Calculated properties

Formula, Symmetry, Method, Result
La₄Cu₃Ge, Pmm2, r2SCAN, "normalized volume derivative of the magnetic moment, (V/M)(dM/dV) 1.73; bulk modulus (K) 50.5 GPa"
Ni₂GaSbO₆, R3, HSE06, max. abs. magnetic moment per Ni atom (within atomic spheres) 1.70 Bohr magnetons
C₂₀H₁₃I, R3̄, r2SCAN+rVV10, mean atomic volume 10.1 Å3/atom
Cs₂LuF₅, C2/m, HSE06, calculated bandgap 8.65 eV
NaTmMgCl₆, P3̄1c, r2SCAN+rVV10, Tm 5d orbital occupancy per atom 1.7; Cl 3p orbital occupancy per atom 5.6; occupied Cl 3p band center relative to the valence band maximum -1.30 eV
Sr₂SbH, P4/nmm, r2SCAN+rVV10, energy above the hull (EAH) 0.0 meV atom⁻¹; atomization energy per atom 3.35 eV per atom; D_calc 4.61 g/cm3; DFT+SOC formation energy -1.094 eV per atom
K₂Fe(HPO₄)(H₂PO₄)F₂, P2₁, r2SCAN+U, me* 33.00 mₑ
Zr₂ZnGa₃, Fmmm, r2SCAN, Zr 4d partial density of states at the Fermi level per eV per Zr atom 0.61; Zn 3d partial density of states at the Fermi level per eV per Zn atom 0.012; Ga 4s partial density of states at the Fermi level per eV per Ga atom 0.010; Ga 4p partial density of states at the Fermi level per eV per Ga atom 0.10
CrVO3, P1, r2SCAN+U, Cr 3d orbital occupancy per atom 4.1; occupied Cr 3d band center relative to the valence band maximum -3.14 eV; V 3d orbital occupancy per atom 3.1; occupied V 3d band center relative to the valence band maximum -2.48 eV; O 2p orbital occupancy per atom 5.0; occupied O 2p band center relative to the valence band maximum -4.63 eV
CoPt₅, P4/mmm, r2SCAN, site-resolved magnetic moment (Co) 2.27 Bohr magnetons
UHIBr, R3m, r2SCAN+rVV10, occupied I 5p band center relative to the valence band maximum -3.66 eV; Br 4p orbital occupancy per atom 5.2; occupied Br 4p band center relative to the valence band maximum -4.70 eV
Ca₇SnN₆, Ibam, r2SCAN, mh* along a 2.2 mₑ; effective hole mass along the crystallographic c axis 2.8 mₑ; mh* along b 19 mₑ
LaMoN₃, Ama2, r2SCAN shifted to the HSE06 gap, calculated blueshift of the absorption onset from the bandgap 0.18 eV; energy at which direct absorption first reaches 10 per micrometre 2.91 eV; direct absorption coefficient at 589 nm 1.3 per μm; maximum theoretical PV efficiency for a 0.5-micrometer-thick absorber (direct absorption only) 19.4 %
K₃Ga₂(PO₄)₃, Pna2₁, r2SCAN, formation energy -2.40 eV per atom
SnIrTe, P2₁/c, r2SCAN, principal component of the electric field gradient at the tin site -33.7 ×10²¹ V/m²; electric field gradient asymmetry η at the tin nucleus 0.27; principal component of the electric field gradient at the tellurium site -13.2 ×10²¹ V/m²; electric field gradient asymmetry η at the tellurium nucleus 0.54
Hf₃VS₈, C2/m, r2SCAN+rVV10, D_calc 5.34 g/cm3